Calculated properties

a regular O atom near the interface of amorphous HfO2 on amorphous InGaZnO4, 0.7 Å into the amorphous HfO2 from interface 2, total charge +1, reaction: O-H → H on another O, sought towards the channel's middle by HISS + transition-state theory with a kT/h prefactor (remark: one path at one site in one model; not checked against measurements) → log10 of the zero-point-corrected reverse rate per second (at 125 °C) 5.5, log10 of the zero-point-corrected reverse rate per second (at 400 °C) 8.8
three-coordinated Si bonded to one Ge, one O and one Si near the interface of HfO₂/SiO₂ on Si₀.₇₅Ge₀.₂₅(001) biaxially strained to Si, 0.6 Å into the Si0.75Ge0.25 from interface 1, the upper (001) face of Si0.75Ge0.25 against SiO2, total charge 0, reaction: Si• + HF → Si-F + H by r2SCAN+rVV10 + transition-state theory with a kT/h prefactor (remark: one path at one site in one model; the released atom ends up bonded, not free; not checked against measurements) → log10 of the zero-point-corrected reverse rate per second (at 125 °C) -10.1, log10 of the zero-point-corrected reverse rate per second (at 400 °C) -0.5
N dangling bond (backed by two Si) near the interface of nitrided SiO2 on Si0.75Ge0.25(110) strained to Si, 0.3 Å into the amorphous SiO2 from interface 2, total charge 0, reaction: N• + H2 → N-H + H by HSE06 + transition-state theory with a kT/h prefactor (remark: one path at one site in one model; the released atom ends up bonded, not free; not checked against measurements) → log10 of the zero-point-corrected reverse rate per second (at 125 °C) -4.5, log10 of the zero-point-corrected reverse rate per second (at 400 °C) 2.9
V_O near the a-HfO₂/a-In₃GaZn₂O₈ interface, 0.0 Å into the amorphous HfO2 from interface 2, total charge 0, reaction: the O vacancy + H2 → 2 H on its cations by r2SCAN+rVV10 + transition-state theory with a kT/h prefactor (remark: one path at one site in one model; may include a change elsewhere in the stack; an end point may not be fully relaxed; not checked against measurements) → log10 of the zero-point-corrected reverse rate per second (at 125 °C) 5.2, log10 of the zero-point-corrected reverse rate per second (at 400 °C) 8.6
SiO2 on Si(110), Si dangling bond (backed by three Si, a centre of the Pb family) near the interface, 0.7 Å into the Si from interface 2, total charge 0, reaction: Si• + HF → Si-F + H by LC-ωPBE + transition-state theory with a kT/h prefactor (remark: one path at one site in one model; the released atom ends up bonded, not free; an end point may not be fully relaxed; more than one step, with one saddle converged; not checked against measurements) → log10 of the zero-point-corrected reverse rate per second (at 125 °C) -0.2, log10 of the zero-point-corrected reverse rate per second (at 400 °C) 5.4
N dangling bond bonded to two Si, close to the interface of Si₃N₄ on polar GaN faces, 2.7 Å into the amorphous Si3N4 from interface 1, the Ga face, (0001), of GaN against Si3N4, total charge 0, reaction: N• + H2 → N-H + H by RPBE + transition-state theory with a kT/h prefactor (remark: one path at one site in one model; the released atom ends up bonded, not free; not checked against measurements) → log10 of the zero-point-corrected reverse rate per second (at 125 °C) -5.5, log10 of the zero-point-corrected reverse rate per second (at 400 °C) 2.2
intact Si–Si bond close to the Si₄O₅N₂/Si(001) interface, 0.1 Å into the amorphous Si4O5N2 from interface 2, total charge 0, reaction: Si-Si + HF → Si-F + H-Si by RPBE + transition-state theory with a kT/h prefactor (remark: one path at one site in one model; not checked against measurements) → log10 of the zero-point-corrected reverse rate per second (at 125 °C) 4.7, log10 of the zero-point-corrected reverse rate per second (at 400 °C) 8.3
an O vacancy near the interface of amorphous SiO2 on amorphous InGaZnO4 (model 2), 1.8 Å into the amorphous SiO2 from interface 1, total charge 0, reaction: Si-Si + HF → Si-F + H-Si by HISS + transition-state theory with a kT/h prefactor (remark: one path at one site in one model; may include a change elsewhere in the stack; not checked against measurements) → log10 of the zero-point-corrected reverse rate per second (at 125 °C) -40.2, log10 of the zero-point-corrected reverse rate per second (at 400 °C) -18.3
a regular Ge-Ge bond near the interface of GeO2 on Ge(001), 1.1 Å into the Ge from interface 1, total charge 0, reaction: Ge-Ge + H2 → Ge-H + H-Ge by HSE06 + transition-state theory with a kT/h prefactor (remark: one path at one site in one model; not checked against measurements) → log10 of the zero-point-corrected reverse rate per second (at 125 °C) -6.2, log10 of the zero-point-corrected reverse rate per second (at 400 °C) 1.8
an O vacancy near the interface of amorphous Al2O3 on bixbyite In2O3(001), 1.2 Å into the amorphous Al2O3 from interface 1, total charge +2, reaction: H in the O vacancy + H on a nearby anion → the vacancy + H2 by HISS + transition-state theory with a kT/h prefactor (remark: one path at one site in one model; not checked against measurements) → log10 of the zero-point-corrected reverse rate per second (at 125 °C) 6.6, log10 of the zero-point-corrected reverse rate per second (at 400 °C) 9.4
a Si dangling bond (backed by three C) near the interface of SiO2 on the polar faces of 4H-SiC (model 3), 0.6 Å into the 4H-SiC from interface 1, the Si face, (0001), of 4H-SiC against SiO2, total charge 0, reaction: Si• + H2 → Si-H + H by HISS + transition-state theory with a kT/h prefactor (remark: one path at one site in one model; the released atom ends up bonded, not free; the same calculation in HSE06 missed its lab check) → log10 of the zero-point-corrected reverse rate per second (at 125 °C) -18.0, log10 of the zero-point-corrected reverse rate per second (at 400 °C) -5.1
Ga dangling bond with two As and one O back-bond near the Al₂O₃/Ga-terminated GaAs(001) interface, 0.8 Å into the GaAs from interface 1, the upper cation-terminated (001) face of GaAs against Al2O3, total charge 0, reaction: Ga-H + HF → Ga-F + H2 by r2SCAN+rVV10 + transition-state theory with a kT/h prefactor (remark: one path at one site in one model; the products have a lower arrangement; not checked against measurements) → log10 of the zero-point-corrected reverse rate per second (at 125 °C) -5.6, log10 of the zero-point-corrected reverse rate per second (at 400 °C) 2.2
regular network O atom close to the interface of amorphous Al₂O₃ on amorphous InGa₃Zn₂O₈, 3.1 Å into the amorphous Al2O3 from interface 2, total charge +1, reaction: O-H → H on another O, sought towards the channel's middle by r2SCAN + transition-state theory with a kT/h prefactor (remark: one path at one site in one model; not checked against measurements) → log10 of the zero-point-corrected reverse rate per second (at 125 °C) 11.0, log10 of the zero-point-corrected reverse rate per second (at 400 °C) 12.0
threefold-coordinated Ge atom with one dangling bond and three Ge neighbours, near the interface between Al₂O₃ and Ge(001), 0.7 Å into the Ge from interface 1, the upper (001) face of Ge against Al2O3, total charge +1, reaction: Ge-H + H on an anion → bare Ge + H2 by HSE06 + transition-state theory with a kT/h prefactor (remark: one path at one site in one model; the atom ends bonded to another, not bare; an end point may not be fully relaxed; not checked against measurements) → log10 of the zero-point-corrected reverse rate per second (at 125 °C) -4.8, log10 of the zero-point-corrected reverse rate per second (at 400 °C) 2.7
V_O near the a-HfO₂/a-InGaZn₄O₇ interface, 6.7 Å into the amorphous InGaZn4O7 from interface 1, total charge +2, reaction: H in the O vacancy + H on a nearby anion → the vacancy + H2 by HISS + transition-state theory with a kT/h prefactor (remark: one path at one site in one model; not checked against measurements) → log10 of the zero-point-corrected reverse rate per second (at 125 °C) 6.9, log10 of the zero-point-corrected reverse rate per second (at 400 °C) 9.6
N DB with two Si back bonds near the Si₃N₄/(001) Si interface, 4.3 Å into the amorphous Si3N4 from interface 2, total charge 0, reaction: N• + H2 → N-H + H by HSE06 + transition-state theory with a kT/h prefactor (remark: one path at one site in one model; not checked against measurements) → log10 of the zero-point-corrected reverse rate per second (at 125 °C) 4.6, log10 of the zero-point-corrected reverse rate per second (at 400 °C) 8.2
V_O near the a-HfO₂/a-InGa₃Zn₂O₈ interface, 0.2 Å into the amorphous HfO2 from interface 1, total charge 0, reaction: the O vacancy + H2 → 2 H on its cations by RPBE + transition-state theory with a kT/h prefactor (remark: one path at one site in one model; the products have a lower arrangement; not checked against measurements) → log10 of the zero-point-corrected reverse rate per second (at 125 °C) 6.0, log10 of the zero-point-corrected reverse rate per second (at 400 °C) 9.1
regular Al-O bond near the interface of Al2O3 on As-terminated In0.5Ga0.5As(001), 1.0 Å into the amorphous Al2O3 from interface 1, the upper As-terminated (001) face of In0.5Ga0.5As against Al2O3, total charge 0, reaction: Al-O + H2O → Al-OH + H-O by r2SCAN+rVV10 + transition-state theory with a kT/h prefactor (remark: one path at one site in one model; the bonds that change differ from those named; not checked against measurements) → log10 of the zero-point-corrected reverse rate per second (at 125 °C) -20.0, log10 of the zero-point-corrected reverse rate per second (at 400 °C) -6.3